epsilon-Fe5Al8, Au incorporated on the Fe sublattice (12-fold site), 1 out of 10 by DFT-HSE06 (remark: doubtful: it includes the strain energy of another functional's geometry) → substitution energy 0.2 eV
Fe4ZnGa [No. 12] by DFT-r2SCAN → shortest interatomic distance 2.458 angstrom